According to LAK ΔSCF on r2SCAN geometries, an O atom (neighbours Ga at 1.87 Å (which has 4 O), Zn at 1.94 Å (5 O), Zn at 2.07 Å (4 O)) in amorphous InGaZnO4 (defect-free, quenched sample 5) (remark: not checked against measurements; a learned potential made the glass) has a core-level O 1s binding-energy shift (relative to its element's mean in the defect-free film) of -0.75 eV.